## AlGaInS6Sc in R3
GGA-PBEsol results
E_form: -1.02 eV/atom

## S4Ta in P4/mcc
PET-OMat-S (machine-learned potential) results
E_form: -0.55 eV/atom

## Sn2Si3Ge5 in Imm2
vdW-DF-cx results
E_form: 0.06 eV/atom

## AuBaLaSi3 in Amm2
rSCAN results
remark: doubtful: it includes the strain energy of another functional's geometry
E_form: -0.65 eV/atom

## manganese gallium nitride in Pm-3m
GGA-PBEsol results
E_form: -0.43 eV/atom

## C4Hf4PZr in R3m
GGA-PBE results
E_form: -1.05 eV/atom

## Al2B2N3P in P-6m2
GGA-PBE results
remark: doubtful: it includes the strain energy of another functional's geometry
E_form: 1.05 eV/atom

## W4Se5Te3 in Pm
PET-OMat-S+D3(BJ) (machine-learned potential) results
E_form: -0.36 eV/atom

## Hf4AlN3 in P63/mmc
rSCAN results
remark: doubtful: it includes the strain energy of another functional's geometry
E_form: -1.64 eV/atom

## NbRu2Ta in P4/mmm
PET-OMAD-S (machine-learned potential) results
E_form: -0.26 eV/atom

## NaNbO2 in R-3m
optB88-vdW results
remark: doubtful: it includes the strain energy of another functional's geometry
E_form: -2.34 eV/atom

## O2SSr3 in P-3m1
GGA-PBEsol results
E_form: -2.53 eV/atom